defect chalcopyrite CdGa2Te4 [I-4], -1.5% uniaxial strain along [001]
functional: PBEsol
energy difference ΔE with respect to the unstrained lattice: 0.596 meV/atom
applied uniaxial stress (σ > 0 for tension): -0.385 GPa

21R-SiC, -0.5% uniaxial strain parallel to [0001]
functional: MACE-MPA-0 (machine-learned potential)
energy difference ΔE with respect to the unstrained lattice: 0.434 meV/atom
applied uniaxial stress (σ > 0 for tension): -2.650 GPa

BaSrZr2O6 [Pmm2], -1.2% uniaxial strain along [001]
functional: MACE-MPA-0 (machine-learned potential)
energy difference ΔE with respect to the unstrained lattice: 1.448 meV/atom
applied uniaxial stress (σ > 0 for tension): -2.651 GPa

Li2PbMgP2O8 [P-3], +1.6% uniaxial strain along [11-20], other dimensions held
functional: CHGNet 0.3.0 (machine-learned potential)
energy difference ΔE with respect to the unstrained lattice: 1.135 meV/atom
applied uniaxial stress (σ > 0 for tension): 1.851 GPa